When CrVF5 [C2/c] is calculated with r2SCAN+U, the incompressibility is 42 GPa.